Calculated properties

PBEsol+D3(BJ) predicts that a nanosheet of Bi3SbTe6 has an ionization potential (IP) of 5.32 eV.
LDA predicts that a nanosheet of TiSnS2Se2 (P2/m) (2-layer) has a cleavage energy Ecl of 0.24 J/m^2.
HSE06+D3(BJ) gives Y2ScGaN4(11-20) (R3m) (8.2 Å slab) an ionization potential (IP) of 3.54 eV.
rev-vdW-DF2 gives a nanosheet of TiSn2Se6 (R-3) (1L nanosheet) (remark: doubtful: it includes the strain energy of another functional's geometry) a formation energy from the elements of -0.45 eV per atom.
revPBE+D3(BJ) predicts that a neutral Li vacancy in Li3BaGaTe4 (P-43m) (36-atom cell, from the pure elements) (remark: doubtful: it includes the strain energy of another functional's geometry) has a formation enthalpy of 0.11 eV.
SevenNet-0 (machine-learned potential) gives YSc2In2N5(100) (C2/m) (9.5 Å slab) a γ_surf of 1.56 J/m^2.
HSE06 predicts that the (110) face of roquesite (copper indium sulfide) (5.8 Å slab) has a computed band gap of 1.95 eV. As measured, bulk CuInS2 (chalcopyrite, I-42d) has a band gap of 1.53 eV (300 K).
PBE+D3 gives SnSiO4(110) (C2221) (5.1 Å slab) a computed band gap of 2.64 eV.
AM05 gives the (001) surface of SrPtSi (P213) (13.1 Å film) a WF of 2.86 eV.
PBEsol gives ZrTi4N5 (I4/m) a wavenumber of the lowest-lying optical phonon at the Brillouin zone centre (negative if imaginary) of 185.9 1/cm.
PBE gives a neutral native zinc interstitial in MgCdZn2O4 (P1) (32 atoms per supercell, pure elements as reference) (remark: doubtful: it includes the strain energy of another functional's geometry) a formation enthalpy of 3.20 eV.
MACE-MPA-0 (machine-learned potential) gives a neutral Si vacancy in orthorhombic tridymite (SiO2) (C2221) (36-atom cell, O-rich) a formation enthalpy of 6.84 eV.
WC gives Al substituting for Si (site 2 of 7) in Si7C6Ge (Cm) (14.3% Al) (remark: doubtful) a density of electronic states g(E) within roughly 0.4 eV on either side of the Fermi level of 0.107 states/eV per atom.
PBEsol predicts that a (10-10)-oriented slab of gallium nitride (slab thickness of about 14 Å) has a conduction band minimum below the vacuum level of 4.13 eV.
PBE gives a (010)-oriented slab of PbBi (about 13 Å thick, orientation given in the ordered crystal's axes, with tin in place of the outermost lead) a WF of 3.91 eV.
PW91 predicts that a (100)-oriented slab of CoNi3Si4 (about 8 Å thick, orientation given in the ordered crystal's axes, with tin in place of the outermost silicon) has a density of electronic states g(E) within roughly 0.2 eV on either side of the Fermi level of 0.390 states/eV per atom.